Computed values

compound & space group & case & theory & remark & result \\
\hline
RuVSe4 & P1 & - & r2SCAN+rVV10 & - & g(EF) 0.15 per eV per atom \\
IrIBr6 & C2/m & 193Ir Mössbauer spectrum & r2SCAN+rVV10 & - & quadrupole splitting (QS) at the Ir site 1.84 mm/s; electric field gradient Vzz at Ir 10.4 ×10²¹ V/m²; Ir quadrupolar asymmetry parameter ηQ 0.97 \\
SrTiSiO5 & C2/c & v(Ti) & r2SCAN with HSE06 band edges & further charges may be stable & E(0/4-) - E_VBM 2.09 eV; E_CBM - E(0/4-) 2.43 eV \\
SiH & P-3m1 & temperature: 300 K & r2SCAN+rVV10 & - & lattice thermal conductivity κL of an individual 100 nm crystallite along the a axis 12 W/(m K); phonon thermal conductivity in the b direction inside one 100 nm grain 12 W/(m K); single-grain lattice thermal conductivity κl (c axis, 100 nm grain) 2.8 W/(m K) \\